Calculated properties

Task: estimate the HSE06 result for monoclinic KBa2P5O15 [Pc].
Answer: calculated energy gap 7.14 eV

Task: estimate the r2SCAN result for TlMnAs3S6 [P31c].
Answer: rigidity modulus 10.9 GPa, modulus of elasticity 26.9 GPa, Poisson's ratio 0.23, density ρ 4.14 g/cm³, bulk modulus B 14.7 GPa and universal anisotropy index (5G_V/G_R + K_V/K_R − 6) 2.5